Dy2Pd3Ga5 (space group Ibam)
functional: r2SCAN, Reuss's bound at 300 K
Reuss bulk modulus at 300 K by r2SCAN: 108.5 GPa

Li2AgCl3 (space group P-3m1)
functional: r2SCAN, Reuss's bound at 300 K
Reuss bulk modulus at 300 K by r2SCAN: 31.5 GPa